* Ni5Ge2B (I4/mcm, No. 140): GGA-PBE heat of formation -0.27 eV/atom
* Nb3Li2S6 (R3m, No. 160): r²SCAN heat of formation -1.43 eV/atom